transition-state theory with Eckart tunneling on r2SCAN-D4//ωB97X-D3(BJ) run on gas-phase ligand exchange MoCp2Cl2 + AlH3 → MoHCpCl2 + AlH2Cp (remark: not checked against measurements; a lower saddle may exist; needs a change of spin, so may be far slower; another path, which needs no crossing of spins, may set the rate) finished: log10 of the high-pressure-limit rate constant (cm³ molecule⁻¹ s⁻¹) for the triplet pathway at 100 °C = -12.7, log10 of the high-pressure-limit rate constant (cm³ molecule⁻¹ s⁻¹) for the triplet pathway at 200 °C = -12.9, log10 of the high-pressure-limit rate constant (cm³ molecule⁻¹ s⁻¹) for the triplet pathway at 300 °C = -13.0, log10 of the high-pressure-limit rate constant (cm³ molecule⁻¹ s⁻¹) for the triplet pathway at 400 °C = -13.0
transition-state theory with Eckart tunneling on PW6B95-D3(BJ)//ωB97X-D3(BJ) run on the gas-phase protolysis Ta(CH3O)Cl4 + CH3OH → Ta(CH3O)2Cl3 + HCl (remark: the same calculation in ωB97M-V missed its lab check on rates; overstated, as the saddle lies below the reactants) finished: log10(k_∞/cm³ molecule⁻¹ s⁻¹) at 100 °C = -14.1, log10(k_∞/cm³ molecule⁻¹ s⁻¹) at 200 °C = -14.2, log10(k_∞/cm³ molecule⁻¹ s⁻¹) at 300 °C = -14.3, log10(k_∞/cm³ molecule⁻¹ s⁻¹) at 400 °C = -14.3
transition-state theory with Eckart tunneling on r2SCAN-D4//ωB97X-D3(BJ) run on gas-phase formation of BBr2Cl and Al(CH3)2Br from BBr3 and Al(CH3)2Cl via ligand exchange (remark: not checked against measurements; overstated, as the saddle lies below the reactants) finished: log10(k_∞/cm³ molecule⁻¹ s⁻¹) at 100 °C = -12.8, log10(k_∞/cm³ molecule⁻¹ s⁻¹) at 200 °C = -13.3, log10(k_∞/cm³ molecule⁻¹ s⁻¹) at 300 °C = -13.6, log10(k_∞/cm³ molecule⁻¹ s⁻¹) at 400 °C = -13.8
transition-state theory with Eckart tunneling on PBE0-D3(BJ)//ωB97X-D3(BJ) run on the gas-phase protolysis TaH2Br3 + H2 → TaH3Br2 + HBr (remark: the same calculation in ωB97M-V missed its lab check on rates) finished: log10(k_∞/cm³ molecule⁻¹ s⁻¹) at 100 °C = -30.3, log10(k_∞/cm³ molecule⁻¹ s⁻¹) at 200 °C = -26.3, log10(k_∞/cm³ molecule⁻¹ s⁻¹) at 300 °C = -23.6, log10(k_∞/cm³ molecule⁻¹ s⁻¹) at 400 °C = -21.8
transition-state theory with Eckart tunneling on r2SCAN-D4//ωB97X-D3(BJ) run on gas-phase proton-transfer reaction MoBr4 + N2H4 → Mo(NH2NH)Br3 + HBr (remark: the same calculation in ωB97M-V missed its lab check on rates; overstated, as the saddle lies below the reactants) finished: log10(k_∞/cm³ molecule⁻¹ s⁻¹) at 100 °C = -12.9, log10(k_∞/cm³ molecule⁻¹ s⁻¹) at 200 °C = -13.1, log10(k_∞/cm³ molecule⁻¹ s⁻¹) at 300 °C = -13.1, log10(k_∞/cm³ molecule⁻¹ s⁻¹) at 400 °C = -13.2
transition-state theory with Eckart tunneling on PBE0-D3(BJ)//ωB97X-D3(BJ) run on formation of MoH(CH3O)I4 from MoI4 and CH3OH by gas-phase oxidative addition (remark: the same calculation in ωB97M-V missed its lab check on rates; spin-contaminated; needs a change of spin, so may be far slower; may be far slower at low pressure; a path in another spin may be far faster) finished: decadic logarithm of the infinite-pressure rate coefficient in cm³ s⁻¹ molecule⁻¹ for the singlet route at 100 °C = -38.8, decadic logarithm of the infinite-pressure rate coefficient in cm³ s⁻¹ molecule⁻¹ for the singlet route at 200 °C = -33.4, decadic logarithm of the infinite-pressure rate coefficient in cm³ s⁻¹ molecule⁻¹ for the singlet route at 300 °C = -29.9, decadic logarithm of the infinite-pressure rate coefficient in cm³ s⁻¹ molecule⁻¹ for the singlet route at 400 °C = -27.4
transition-state theory with Eckart tunneling on ωB97M-V//ωB97X-D3(BJ) run on the gas-phase ligand exchange RuCl4 + SiH2I2 → RuCl3I + SiH2ClI (remark: not checked against measurements; a ground state's spin is unsure; part of the path wasn't followed, so the barrier may be higher) finished: log10(k_∞/cm³ molecule⁻¹ s⁻¹) at 100 °C = -25.1, log10(k_∞/cm³ molecule⁻¹ s⁻¹) at 200 °C = -23.0, log10(k_∞/cm³ molecule⁻¹ s⁻¹) at 300 °C = -21.5, log10(k_∞/cm³ molecule⁻¹ s⁻¹) at 400 °C = -20.5
transition-state theory with Eckart tunneling on ωB97M-V//ωB97X-D3(BJ) run on the gas-phase ligand exchange TiF4 + GeH4 → TiHF3 + GeH3F (remark: not checked against measurements) finished: log10(k_∞/cm³ molecule⁻¹ s⁻¹) at 100 °C = -31.9, log10(k_∞/cm³ molecule⁻¹ s⁻¹) at 200 °C = -27.8, log10(k_∞/cm³ molecule⁻¹ s⁻¹) at 300 °C = -25.0, log10(k_∞/cm³ molecule⁻¹ s⁻¹) at 400 °C = -23.0
transition-state theory with Eckart tunneling on r2SCAN-D4//ωB97X-D3(BJ) run on gas-phase proton-transfer reaction TiF4 + PH3 → Ti(PH2)F3 + HF (remark: the same calculation in ωB97M-V missed its lab check on rates) finished: log10(k_∞/cm³ molecule⁻¹ s⁻¹) at 100 °C = -33.2, log10(k_∞/cm³ molecule⁻¹ s⁻¹) at 200 °C = -28.9, log10(k_∞/cm³ molecule⁻¹ s⁻¹) at 300 °C = -26.0, log10(k_∞/cm³ molecule⁻¹ s⁻¹) at 400 °C = -24.0
transition-state theory with Eckart tunneling on ωB97M-V//ωB97X-D3(BJ) run on gas-phase formation of WO2ClF and SiClF3 from WO2Cl2 and SiF4 via ligand exchange (remark: not checked against measurements) finished: log10(k_∞/cm³ molecule⁻¹ s⁻¹) at 100 °C = -28.8, log10(k_∞/cm³ molecule⁻¹ s⁻¹) at 200 °C = -25.8, log10(k_∞/cm³ molecule⁻¹ s⁻¹) at 300 °C = -23.8, log10(k_∞/cm³ molecule⁻¹ s⁻¹) at 400 °C = -22.4
transition-state theory with Eckart tunneling on r2SCAN-D4//ωB97X-D3(BJ) run on the gas-phase abstraction Ru(cod)(CO)3 + H → Ru(cyclo[CH2CH2CHCHCH2CHCHCH])(CO)3 + H2, cod: 1,5-cyclooctadiene (remark: not checked against measurements) finished: log10(k_∞/cm³ molecule⁻¹ s⁻¹) at 100 °C = -9.0, log10(k_∞/cm³ molecule⁻¹ s⁻¹) at 200 °C = -9.2, log10(k_∞/cm³ molecule⁻¹ s⁻¹) at 300 °C = -9.4, log10(k_∞/cm³ molecule⁻¹ s⁻¹) at 400 °C = -9.5
transition-state theory with Eckart tunneling on r2SCAN-D4//ωB97X-D3(BJ) run on the gas-phase protolysis ZrCl2F2 + HF → ZrClF3 + HCl (remark: the same calculation in ωB97M-V missed its lab check on rates; overstated, as the saddle lies below the reactants) finished: log10(k_∞/cm³ molecule⁻¹ s⁻¹) at 100 °C = -10.4, log10(k_∞/cm³ molecule⁻¹ s⁻¹) at 200 °C = -10.9, log10(k_∞/cm³ molecule⁻¹ s⁻¹) at 300 °C = -11.2, log10(k_∞/cm³ molecule⁻¹ s⁻¹) at 400 °C = -11.5
transition-state theory with Eckart tunneling on PW6B95-D3(BJ)//ωB97X-D3(BJ) run on gas-phase proton-transfer reaction SiCl(CH3)(OH)2 + H2O → SiCl(OH)3 + CH4 (remark: the same calculation in ωB97M-V missed its lab check on rates; a lower saddle may exist) finished: log10(k_∞/cm³ molecule⁻¹ s⁻¹) at 100 °C = -36.6, log10(k_∞/cm³ molecule⁻¹ s⁻¹) at 200 °C = -32.1, log10(k_∞/cm³ molecule⁻¹ s⁻¹) at 300 °C = -29.1, log10(k_∞/cm³ molecule⁻¹ s⁻¹) at 400 °C = -27.0
transition-state theory with Eckart tunneling on r2SCAN-D4//ωB97X-D3(BJ) run on the gas-phase ligand exchange Ru(CH2CHCH2)2(cod) + SiH3N(CH3)2 → Ru(CH2CHCH2)(N(CH3)2)(cod) + SiH3CH2CHCH2, cod: 1,5-cyclooctadiene (remark: not checked against measurements; part of the path wasn't followed, so the barrier may be higher) finished: log10(k_∞/cm³ molecule⁻¹ s⁻¹) at 100 °C = -43.4, log10(k_∞/cm³ molecule⁻¹ s⁻¹) at 200 °C = -37.8, log10(k_∞/cm³ molecule⁻¹ s⁻¹) at 300 °C = -34.1, log10(k_∞/cm³ molecule⁻¹ s⁻¹) at 400 °C = -31.5
transition-state theory with Eckart tunneling on r2SCAN-D4//ωB97X-D3(BJ) run on gas-phase silylation Co(Me-amd)2 + Si2H6 → Co(Me-amd)(SiH3) + SiH3N(C(CH3)(NCH3))(CH3), Me-amd: N,N'-dimethylacetamidinate (remark: not checked against measurements) finished: log10(k_∞/cm³ molecule⁻¹ s⁻¹) at 100 °C = -18.1, log10(k_∞/cm³ molecule⁻¹ s⁻¹) at 200 °C = -16.4, log10(k_∞/cm³ molecule⁻¹ s⁻¹) at 300 °C = -16.1, log10(k_∞/cm³ molecule⁻¹ s⁻¹) at 400 °C = -16.0
transition-state theory with Eckart tunneling on ωB97M-V//ωB97X-D3(BJ) run on the gas-phase addition MoO2Br2 + HF → MoO(OH)Br2F (remark: not checked against measurements; may be far slower at low pressure) finished: log10(k_∞/cm³ molecule⁻¹ s⁻¹) at 100 °C = -21.6, log10(k_∞/cm³ molecule⁻¹ s⁻¹) at 200 °C = -19.9, log10(k_∞/cm³ molecule⁻¹ s⁻¹) at 300 °C = -18.8, log10(k_∞/cm³ molecule⁻¹ s⁻¹) at 400 °C = -17.9
transition-state theory with Eckart tunneling on PBE0-D3(BJ)//ωB97X-D3(BJ) run on gas-phase proton-transfer reaction Mo(CH2CHCH2)4 + N2H4 → Mo(CH2CHCH2)3(NH2NH) + CH3CHCH2 (remark: the same calculation in ωB97M-V missed its lab check on rates) finished: log10(k_∞/cm³ molecule⁻¹ s⁻¹) at 100 °C = -25.6, log10(k_∞/cm³ molecule⁻¹ s⁻¹) at 200 °C = -23.3, log10(k_∞/cm³ molecule⁻¹ s⁻¹) at 300 °C = -21.7, log10(k_∞/cm³ molecule⁻¹ s⁻¹) at 400 °C = -20.5
transition-state theory with Eckart tunneling on r2SCAN-D4//ωB97X-D3(BJ) run on gas-phase protolysis SiH3N(CH3)2 + (CH3)2NNH2 → SiH2(N(CH3)2)(NHN(CH3)2) + H2 (remark: the same calculation in ωB97M-V missed its lab check on rates) finished: log10(k_∞/cm³ molecule⁻¹ s⁻¹) at 100 °C = -33.1, log10(k_∞/cm³ molecule⁻¹ s⁻¹) at 200 °C = -29.7, log10(k_∞/cm³ molecule⁻¹ s⁻¹) at 300 °C = -27.3, log10(k_∞/cm³ molecule⁻¹ s⁻¹) at 400 °C = -25.7
transition-state theory with Eckart tunneling on CCSD(T)//ωB97X-D3(BJ) run on gas-phase proton-transfer reaction Hf(CH3O)2(NH2)2 + NH3 → Hf(CH3O)(NH2)3 + CH3OH (remark: the same calculation in ωB97M-V missed its lab check on rates; its basis overbinds saddles with such heavy atoms, so the barrier is probably too low) finished: log10(k_∞/cm³ molecule⁻¹ s⁻¹) at 100 °C = -19.4, log10(k_∞/cm³ molecule⁻¹ s⁻¹) at 200 °C = -17.3, log10(k_∞/cm³ molecule⁻¹ s⁻¹) at 300 °C = -16.4, log10(k_∞/cm³ molecule⁻¹ s⁻¹) at 400 °C = -16.0
transition-state theory with Eckart tunneling on PW6B95-D3(BJ)//ωB97X-D3(BJ) run on gas-phase proton-transfer reaction SiH3CH3 + H2 → SiH4 + CH4 (remark: the same calculation in ωB97M-V missed its lab check on rates) finished: log10(k_∞/cm³ molecule⁻¹ s⁻¹) at 100 °C = -52.7, log10(k_∞/cm³ molecule⁻¹ s⁻¹) at 200 °C = -44.5, log10(k_∞/cm³ molecule⁻¹ s⁻¹) at 300 °C = -38.8, log10(k_∞/cm³ molecule⁻¹ s⁻¹) at 400 °C = -34.8
transition-state theory with Eckart tunneling on ωB97M-V//ωB97X-D3(BJ) run on formation of IrH2(NH2)(PF3)3 from IrH(PF3)3 and NH3 by gas-phase oxidative addition (remark: this method missed its lab check on rates; in ωB97M-V at 300 °C it's limited by the product's own Gibbs energy, so only an upper bound; a species has a lower, rearranged form; needs a change of spin, so may be far slower; may be far slower at low pressure; strong spin-orbit coupling is left out; the path may end in a higher isomer of the product; a species is a high-lying triplet, not what would really form) finished: decadic logarithm of the infinite-pressure rate coefficient in cm³ s⁻¹ molecule⁻¹ for the singlet route at 100 °C = -46.9, decadic logarithm of the infinite-pressure rate coefficient in cm³ s⁻¹ molecule⁻¹ for the singlet route at 200 °C = -39.7, decadic logarithm of the infinite-pressure rate coefficient in cm³ s⁻¹ molecule⁻¹ for the singlet route at 300 °C = -35.0, decadic logarithm of the infinite-pressure rate coefficient in cm³ s⁻¹ molecule⁻¹ for the singlet route at 400 °C = -31.6
transition-state theory with Eckart tunneling on r2SCAN-D4//ωB97X-D3(BJ) run on insertion reaction SiF4 + SiF2 → SiF3SiF3 in the gas phase (remark: the same calculation in ωB97M-V missed its lab check on rates; may be far slower at low pressure) finished: log10(k_∞/cm³ molecule⁻¹ s⁻¹) at 100 °C = -22.4, log10(k_∞/cm³ molecule⁻¹ s⁻¹) at 200 °C = -20.6, log10(k_∞/cm³ molecule⁻¹ s⁻¹) at 300 °C = -19.3, log10(k_∞/cm³ molecule⁻¹ s⁻¹) at 400 °C = -18.4
transition-state theory with Eckart tunneling on ωB97M-V//ωB97X-D3(BJ) run on gas-phase ligand exchange Rh(Me-amd)(CO)2 + Si2H6 → RhH(CO)2 + CH3NC(CH3)N(CH3)SiH2SiH3, Me-amd: N,N'-dimethylacetamidinate (remark: not checked against measurements) finished: log10(k_∞/cm³ molecule⁻¹ s⁻¹) at 100 °C = -21.1, log10(k_∞/cm³ molecule⁻¹ s⁻¹) at 200 °C = -19.9, log10(k_∞/cm³ molecule⁻¹ s⁻¹) at 300 °C = -19.0, log10(k_∞/cm³ molecule⁻¹ s⁻¹) at 400 °C = -18.4
transition-state theory with Eckart tunneling on PBE0-D3(BJ)//ωB97X-D3(BJ) run on gas-phase formation of TiH2Cl2 and SiH3Cl from TiHCl3 and SiH4 via ligand exchange (remark: not checked against measurements) finished: log10(k_∞/cm³ molecule⁻¹ s⁻¹) at 100 °C = -25.7, log10(k_∞/cm³ molecule⁻¹ s⁻¹) at 200 °C = -23.1, log10(k_∞/cm³ molecule⁻¹ s⁻¹) at 300 °C = -21.4, log10(k_∞/cm³ molecule⁻¹ s⁻¹) at 400 °C = -20.2